We ran transition-state theory on rev-vdW-DF2//r2SCAN+rVV10 on the reaction [CH3O3S]* + MoCl5 → Cl* + [CH3O3S]MoCl4* at a full inhibitor layer of methanesulfonic acid (bound by MeSO3H → CH3SO3* + ½ H2; 6.1 per nm²), less one molecule per cell, on bare W(110) surface (1.48 nm² slab cell, gas phase at 10 Pa) (remark: not checked against measurements; the product can fall back, so it assumes a further step that takes 1 s; the reference layer relaxed to a lower form; with estimated vibrations) and found that its base-10 logarithm of the per-site net rate in s⁻¹ at 250 °C, assuming no competing reactions is -16.2, its base-10 logarithm of the per-site net rate in s⁻¹ at 400 °C, assuming no competing reactions is -13.6 and its base-10 logarithm of the per-site net rate in s⁻¹ at 550 °C, assuming no competing reactions is -13.6.
When (O_Te–V_Te) pair, both in one Te plane, in free-standing trigonal-prismatic (2H) monolayer MoTe2 is calculated with DFT-HSE06 (remark: the spin is unsure; may be a broken-symmetry spin state; such sites, shapes and spins missed their lab check), the μ_spin, net, at charge -2 is 0.0 Bohr magnetons.
When an extra Co atom in amorphous TiO2 (charge +2, mean over cells) is calculated with r2SCAN+rVV10 on r2SCAN geometries (remark: not checked against measurements; a learned potential made the glass; a saddle is unconfirmed), the effective migration barrier over 10 Å, measured from the lowest site is 2.08 eV.
We ran r2SCAN+rVV10 on Sn-substituted Pca2₁ HfO2, 25% of cation sites (stress-free, one Hf24Sn8O64 SQS, monodomain, 1 = long axis, 3 = polarization direction with fluorite as the nonpolar reference) (remark: not checked against measurements) and found that its stiffness matrix element C11 is 175 GPa, its stiffness matrix element C22 is 376 GPa, its stiffness matrix element C33 is 354 GPa, its stiffness matrix element C23 is 101 GPa, its stiffness matrix element C13 is 7 GPa and its stiffness matrix element C12 is 70 GPa.